orthorhombic BaY$_2$O$_4$ in Pnma was studied in r²SCAN, where its r2SCAN phonon thermal conductivity κ$_{ph}$ in the direction of best heat conduction at room temperature equals 8.65 W m-1 K-1.
tetragonal BaLa$_2$ZnO$_5$ in I4/mcm was studied in r²SCAN, where its r2SCAN phonon thermal conductivity κ$_{ph}$ in the direction of best heat conduction at room temperature equals 2.77 W m-1 K-1.
Within r²SCAN, rhombohedral ScAl(BO$_3$)$_2$ in R$\bar{3}$ is found to have a r2SCAN phonon thermal conductivity κ$_{ph}$ in the direction of best heat conduction at room temperature of 22.80 W m-1 K-1.
Within r²SCAN, BiAlB2O6 in #148 (temperature: 300) is found to have a r2SCAN phonon thermal conductivity κ$_{ph}$ in the direction of best heat conduction at room temperature of 8.84 W m-1 K-1, an isotropic average of the lattice thermal conductivity tensor at room temperature without isotopic disorder (phonon Boltzmann equation, r2SCAN meta-GGA) of 8.12 W m-1 K-1, a proportion of heat-carrying phonon scattering due to four-phonon interactions in an r2SCAN BTE calculation at room temperature of 7.0 %, a MFP below which phonons contribute 50% of κ$_{lat}$ at room temperature (r²SCAN, BTE) of 33.9 nm, a κ$_{lat}$ along the a axis at room temperature from the phonon Boltzmann equation in r2SCAN of 8.84 W m-1 K-1 and a κ$_L$ along b at room temperature (r2SCAN, phonon BTE) of 8.84 W m-1 K-1.